Calculated properties

Calculations on the InGa$_{3}$PAs$_{3}$ (11$\bar{2}$0) surface in R3m (8.1 Å film) with HSE06 hybrid DFT yield a surface energy of 0.6 J/m2.
With PET-MAD-S 1.6 (machine-learned potential), we obtain for the aluminum antimonide (100) surface in P4$_{2}$/mnm (11.2 Å film) a surface energy of 0.4 J/m2.
Calculations on the (110) surface of RuPtZnAl in F-43m (4.2 Å film) with r2SCAN+SOC yield a surface energy of 2.1 J/m2.
With HISS, we obtain for the (010) surface of Ni2AlP in P21/c (8.2 Å film) (remark: doubtful: it includes the strain energy of another functional's geometry) a surface energy of 1.7 J/m2.
Calculations on the La$_{8}$CuSn$_{2}$ (010) surface in P$\bar{1}$ (6.4 Å film) with r2SCAN meta-GGA yield a surface energy of 0.8 J/m2.
Calculations on the L21 TiCo$_{2}$Al (110) surface (6.1 Å film) with r2SCAN meta-GGA yield a surface energy of 2.5 J/m2.
Calculations on the (11-20) surface of Pt2AgCu4 in R3m (5.4 Å film) with BEEF-vdW (remark: doubtful: it includes the strain energy of another functional's geometry) yield a surface energy of 1.5 J/m2.
Calculations on the (10-10) surface of LaPtPdIn in P63mc (8.0 Å film) with DFT (PBEsol) yield a surface energy of 1.5 J/m2.
When Co (Fm-3m) is measured, the mean surface energy is 2.282 J/m² (high temperature, near melting point). With MACE-MPA-0 (machine-learned potential), we obtain for the (110) surface of Co in Fm-3m (3.7 Å film) a surface energy of 2.6 J/m2.
With DFT (PBEsol), we obtain for the TiTa$_{4}$Mo$_{5}$ (110) surface in P4/mmm (9.0 Å film) a surface energy of 2.8 J/m2.
With MS-PBEl, we obtain for the Cu$_{3}$Al$_{5}$ (100) surface in C2/m (9.2 Å film) (remark: doubtful: it includes the strain energy of another functional's geometry) a surface energy of 1.1 J/m2.
Calculations on the Tl$_{2}$HgGeTe$_{4}$ (100) surface in I$\bar{4}$2m (12.5 Å film) with HSE06 hybrid DFT (remark: doubtful: it includes the strain energy of another functional's geometry) yield a surface energy of 0.1 J/m2.
Calculations on the (110) surface of Rh3CoGa4 in P4/mmm (8.4 Å film) with PET-OMat-S (machine-learned potential) yield a surface energy of 1.2 J/m2.
With N12, we obtain for the Ca$_{6}$IrAg$_{5}$ (010) surface in Cmmm (7.6 Å film) (remark: doubtful: it includes the strain energy of another functional's geometry) a surface energy of 0.6 J/m2.
With PET-OMat-S (machine-learned potential), we obtain for the CaPdCd (100) surface in Pnma (10.8 Å film) a surface energy of 0.9 J/m2.
Calculations on the TiNb$_{2}$ (001) surface in Cmcm (7.1 Å film) with SevenNet-0 (machine-learned potential) yield a surface energy of 2.1 J/m2.
Calculations on the CsZnBr$_{3}$ (001) surface in C2/m (11.6 Å film) with r2SCAN meta-GGA yield a surface energy of 0.1 J/m2.
With DFT (PBEsol), we obtain for the Au$_{5}$BiS$_{4}$ (100) surface in P$\bar{1}$ (4.0 Å film) a surface energy of 0.3 J/m2.
With r2SCAN meta-GGA, we obtain for the (11-20) surface of CoPt2Ni3 in P3m1 (6.6 Å film) a surface energy of 2.1 J/m2.
Calculations on the HfTa$_{2}$NbN$_{4}$ (11$\bar{2}$0) surface in P3m1 (6.0 Å film) with PET-OMat-S (machine-learned potential) yield a surface energy of 2.1 J/m2.
Calculations on the ScCuOS (11$\bar{2}$0) surface in R$\bar{3}$m (9.0 Å film) with DFT (PBEsol) yield a surface energy of 0.9 J/m2.
With DFT (PBEsol), we obtain for the SrCuP (11$\bar{2}$0) surface in P$\bar{6}$m2 (14.1 Å film) a surface energy of 1.0 J/m2.
With PET-MAD-S 1.6 (machine-learned potential), we obtain for the LiPoO$_{2}$Br (010) surface in P2$_{1}$/m (6.1 Å film) a surface energy of 0.5 J/m2.
With SevenNet-l3i5 (machine-learned potential), we obtain for the Ti$_{4}$AgZn (110) surface in P4/mmm (8.3 Å film) a surface energy of 1.3 J/m2.